Simulation summary

When AlZn (#166) is calculated with DFT-r2SCAN, the Zn 3d PDOS per atom integrated over occupied states is 9.9, the occupied Zn 3d band center relative to the Fermi level is -8.00 eV, the Al 3p PDOS per atom integrated over occupied states is 2.6 and the occupied Al 3p band center relative to the Fermi level is -4.59 eV. We ran DFT-r2SCAN on YCuGa3 (I-4m2) and found that its Y 4d PDOS per atom integrated over occupied states is 2.1, its occupied Y 4d band center relative to the Fermi level is -2.52 eV, its Cu 3d PDOS per atom integrated over occupied states is 9.7, its occupied Cu 3d band center relative to the Fermi level is -3.43 eV, its Ga 4s PDOS per atom integrated over occupied states is 1.0 and its occupied Ga 4s band center relative to the Fermi level is -7.50 eV. We ran DFT-r2SCAN on FeCuS4 (#10) and found that its Cu 3d PDOS per atom integrated over occupied states is 9.6, its occupied Cu 3d band center relative to the Fermi level is -2.84 eV, its Fe 3d PDOS per atom integrated over occupied states is 6.8, its occupied Fe 3d band center relative to the Fermi level is -1.94 eV, its S 3p PDOS per atom integrated over occupied states is 4.4 and its occupied S 3p band center relative to the Fermi level is -4.96 eV. We ran r²SCAN+rVV10 on C9H9N5O3 (#9) and found that its N 2p PDOS per atom integrated over occupied states is 3.1 and its centroid of the occupied N 2p PDOS (E_VBM = 0) is -4.78 eV. We ran DFT-r2SCAN on Zn2Au4La3 (#12) and found that its Zn 3d PDOS per atom integrated over occupied states is 10 and its occupied Zn 3d band center relative to the Fermi level is -7.49 eV. We ran DFT-r2SCAN on GaCuSr2 (#11) and found that its Cu 3d PDOS per atom integrated over occupied states is 9.8, its occupied Cu 3d band center relative to the Fermi level is -2.97 eV, its Ga 4s PDOS per atom integrated over occupied states is 1.6, its occupied Ga 4s band center relative to the Fermi level is -6.02 eV, its Ga 4p PDOS per atom integrated over occupied states is 3.5 and its occupied Ga 4p band center relative to the Fermi level is -1.43 eV. When Sc5Ir6Ga (Immm) is calculated with DFT-r2SCAN, the Sc 3d PDOS per atom integrated over occupied states is 1.9, the occupied Sc 3d band center relative to the Fermi level is -3.18 eV, the Ir 5d PDOS per atom integrated over occupied states is 8.1, the occupied Ir 5d band center relative to the Fermi level is -3.22 eV, the Ga 4s PDOS per atom integrated over occupied states is 1.2 and the occupied Ga 4s band center relative to the Fermi level is -7.79 eV. When tetragonal MnKF3 (#140) is calculated with r²SCAN+U, the K 3p PDOS per atom integrated over occupied states is 6.0, the centroid of the occupied K 3p PDOS (E_VBM = 0) is -12.45 eV, the Mn 3d PDOS per atom integrated over occupied states is 5.2, the centroid of the occupied Mn 3d PDOS (E_VBM = 0) is -1.57 eV, the F 2p PDOS per atom integrated over occupied states is 5.8 and the centroid of the occupied F 2p PDOS (E_VBM = 0) is -4.17 eV. We ran DFT-r2SCAN on Zn4Au3RhLa2 (#115) and found that its Au 5d PDOS per atom integrated over occupied states is 9.7, its occupied Au 5d band center relative to the Fermi level is -5.12 eV, its Zn 3d PDOS per atom integrated over occupied states is 10 and its occupied Zn 3d band center relative to the Fermi level is -7.47 eV. When 2H-YCuO2 (P63/mmc) is calculated with DFT-r2SCAN, the Y 4d PDOS per atom integrated over occupied states is 1.2, the centroid of the occupied Y 4d PDOS (E_VBM = 0) is -3.79 eV, the Cu 3d PDOS per atom integrated over occupied states is 9.6, the centroid of the occupied Cu 3d PDOS (E_VBM = 0) is -1.01 eV, the O 2p PDOS per atom integrated over occupied states is 5.0 and the centroid of the occupied O 2p PDOS (E_VBM = 0) is -3.65 eV. We ran r²SCAN+rVV10 on C18H10Cd2N4O12 (C2/m) and found that its Cd 4d PDOS per atom integrated over occupied states is 10, its centroid of the occupied Cd 4d PDOS (E_VBM = 0) is -6.78 eV, its C 2p PDOS per atom integrated over occupied states is 2.4, its centroid of the occupied C 2p PDOS (E_VBM = 0) is -6.16 eV, its O 2p PDOS per atom integrated over occupied states is 4.7 and its centroid of the occupied O 2p PDOS (E_VBM = 0) is -4.18 eV. We ran r²SCAN+rVV10 on C12H10CdN2O8 (#13) and found that its C 2p PDOS per atom integrated over occupied states is 2.5, its centroid of the occupied C 2p PDOS (E_VBM = 0) is -5.25 eV, its O 2p PDOS per atom integrated over occupied states is 4.8 and its centroid of the occupied O 2p PDOS (E_VBM = 0) is -3.43 eV. When Co5Ga4Al (P4/mmm) is calculated with DFT-r2SCAN, the Co 3d PDOS per atom integrated over occupied states is 8.0, the occupied Co 3d band center relative to the Fermi level is -1.81 eV, the Ga 4s PDOS per atom integrated over occupied states is 1.0, the occupied Ga 4s band center relative to the Fermi level is -7.80 eV, the Ga 4p PDOS per atom integrated over occupied states is 2.4 and the occupied Ga 4p band center relative to the Fermi level is -4.62 eV. When Ru8YLa3P8 (#123) is calculated with DFT-r2SCAN, the La 5d PDOS per atom integrated over occupied states is 2.1, the occupied La 5d band center relative to the Fermi level is -2.99 eV, the La 4f PDOS per atom integrated over occupied states is 0.2, the occupied La 4f band center relative to the Fermi level is -1.88 eV, the Y 4d PDOS per atom integrated over occupied states is 2.1 and the occupied Y 4d band center relative to the Fermi level is -3.34 eV. We ran DFT-r2SCAN on Ga2Pd2Ca3 (#57) and found that its Pd 4d PDOS per atom integrated over occupied states is 9.5, its occupied Pd 4d band center relative to the Fermi level is -3.22 eV, its Ga 4s PDOS per atom integrated over occupied states is 1.5, its occupied Ga 4s band center relative to the Fermi level is -6.17 eV, its Ga 4p PDOS per atom integrated over occupied states is 2.9 and its occupied Ga 4p band center relative to the Fermi level is -1.81 eV. We ran DFT-r2SCAN on Y3CoIn3Sn2 (P-62m) and found that its Y 4d PDOS per atom integrated over occupied states is 2.1, its occupied Y 4d band center relative to the Fermi level is -2.32 eV, its Co 3d PDOS per atom integrated over occupied states is 7.9, its occupied Co 3d band center relative to the Fermi level is -1.92 eV, its In 5s PDOS per atom integrated over occupied states is 1.1 and its occupied In 5s band center relative to the Fermi level is -6.22 eV. When Mo3Nb4Ti4 (#12) is calculated with DFT-r2SCAN, the Ti 3d PDOS per atom integrated over occupied states is 2.8, the occupied Ti 3d band center relative to the Fermi level is -1.37 eV, the Nb 4d PDOS per atom integrated over occupied states is 4.3, the occupied Nb 4d band center relative to the Fermi level is -1.85 eV, the Mo 4d PDOS per atom integrated over occupied states is 5.3 and the occupied Mo 4d band center relative to the Fermi level is -1.98 eV. When CaAg2Rb2Br6 (#12) is calculated with r²SCAN+rVV10, the Rb 4p PDOS per atom integrated over occupied states is 6.0, the centroid of the occupied Rb 4p PDOS (E_VBM = 0) is -9.83 eV, the Ag 4d PDOS per atom integrated over occupied states is 9.9, the centroid of the occupied Ag 4d PDOS (E_VBM = 0) is -2.39 eV, the Br 4p PDOS per atom integrated over occupied states is 5.7 and the centroid of the occupied Br 4p PDOS (E_VBM = 0) is -1.82 eV. We ran DFT-r2SCAN on Au2CoLa5N (#36) and found that its La 5d PDOS per atom integrated over occupied states is 2.0, its occupied La 5d band center relative to the Fermi level is -2.03 eV, its La 4f PDOS per atom integrated over occupied states is 0.2, its occupied La 4f band center relative to the Fermi level is -2.01 eV, its Co 3d PDOS per atom integrated over occupied states is 8.0 and its occupied Co 3d band center relative to the Fermi level is -1.79 eV. We ran DFT-r2SCAN on Mn2NiTe4 (#12) and found that its Te 5p PDOS per atom integrated over occupied states is 4.5 and its occupied Te 5p band center relative to the Fermi level is -3.21 eV. We ran DFT-r2SCAN on Ba2Au4ZnGa3 (P-4m2) and found that its Ba 5p PDOS per atom integrated over occupied states is 6.0, its occupied Ba 5p band center relative to the Fermi level is -13.62 eV, its Au 5d PDOS per atom integrated over occupied states is 9.7, its occupied Au 5d band center relative to the Fermi level is -4.87 eV, its Zn 3d PDOS per atom integrated over occupied states is 10 and its occupied Zn 3d band center relative to the Fermi level is -7.55 eV. When Sn2Rh2Sc (#59) is calculated with DFT-r2SCAN, the Sc 3d PDOS per atom integrated over occupied states is 1.8, the occupied Sc 3d band center relative to the Fermi level is -2.42 eV, the Rh 4d PDOS per atom integrated over occupied states is 8.5, the occupied Rh 4d band center relative to the Fermi level is -2.76 eV, the Sn 5s PDOS per atom integrated over occupied states is 1.4 and the occupied Sn 5s band center relative to the Fermi level is -7.95 eV. We ran DFT-r2SCAN on Al2Zn15Zr2 (#166) and found that its Zr 4d PDOS per atom integrated over occupied states is 3.8, its occupied Zr 4d band center relative to the Fermi level is -2.14 eV, its Zn 3d PDOS per atom integrated over occupied states is 10, its occupied Zn 3d band center relative to the Fermi level is -8.27 eV, its Al 3p PDOS per atom integrated over occupied states is 3.3 and its occupied Al 3p band center relative to the Fermi level is -4.30 eV. When Ca2Ir3PdGa4 (P-4m2) is calculated with DFT-r2SCAN, the Ga 4p PDOS per atom integrated over occupied states is 2.2 and the occupied Ga 4p band center relative to the Fermi level is -3.43 eV. When Al3InAu4Ca2 (#115) is calculated with DFT-r2SCAN, the Au 5d PDOS per atom integrated over occupied states is 9.6, the occupied Au 5d band center relative to the Fermi level is -5.34 eV, the In 5s PDOS per atom integrated over occupied states is 1.3, the occupied In 5s band center relative to the Fermi level is -5.95 eV, the In 5p PDOS per atom integrated over occupied states is 2.5 and the occupied In 5p band center relative to the Fermi level is -3.23 eV. When Fe (P63/mmc) is calculated with DFT-r2SCAN, the Fe 3d PDOS per atom integrated over occupied states is 6.7 and the occupied Fe 3d band center relative to the Fermi level is -2.86 eV. When C12H16N6O6 (#14) is calculated with r²SCAN+rVV10, the N 2p PDOS per atom integrated over occupied states is 2.9 and the centroid of the occupied N 2p PDOS (E_VBM = 0) is -5.35 eV. When NbV2Ir3 (P4/mmm) is calculated with DFT-r2SCAN, the Nb 4d PDOS per atom integrated over occupied states is 4.2, the occupied Nb 4d band center relative to the Fermi level is -2.66 eV, the V 3d PDOS per atom integrated over occupied states is 3.8, the occupied V 3d band center relative to the Fermi level is -2.44 eV, the Ir 5d PDOS per atom integrated over occupied states is 7.9 and the occupied Ir 5d band center relative to the Fermi level is -3.54 eV. When HgGeTeO6 (P312) is calculated with DFT-r2SCAN, the Hg 5d PDOS per atom integrated over occupied states is 9.9, the centroid of the occupied Hg 5d PDOS (E_VBM = 0) is -4.30 eV, the Ge 4s PDOS per atom integrated over occupied states is 0.6, the centroid of the occupied Ge 4s PDOS (E_VBM = 0) is -7.85 eV, the Ge 4p PDOS per atom integrated over occupied states is 0.9 and the centroid of the occupied Ge 4p PDOS (E_VBM = 0) is -4.72 eV. We ran DFT-r2SCAN on Ba8Sn2Ge (C2/m) and found that its Ba 5p PDOS per atom integrated over occupied states is 6.0, its occupied Ba 5p band center relative to the Fermi level is -14.58 eV, its Sn 5s PDOS per atom integrated over occupied states is 1.7, its occupied Sn 5s band center relative to the Fermi level is -6.69 eV, its Sn 5p PDOS per atom integrated over occupied states is 4.3 and its occupied Sn 5p band center relative to the Fermi level is -1.34 eV. We ran DFT-r2SCAN on Sn4PdNi (#123) and found that its Sn 5p PDOS per atom integrated over occupied states is 2.6 and its occupied Sn 5p band center relative to the Fermi level is -3.78 eV. When InAg6Ca2 (#164) is calculated with DFT-r2SCAN, the Ag 4d PDOS per atom integrated over occupied states is 9.9, the occupied Ag 4d band center relative to the Fermi level is -5.03 eV, the In 5s PDOS per atom integrated over occupied states is 1.5, the occupied In 5s band center relative to the Fermi level is -5.89 eV, the In 5p PDOS per atom integrated over occupied states is 3.2 and the occupied In 5p band center relative to the Fermi level is -2.35 eV.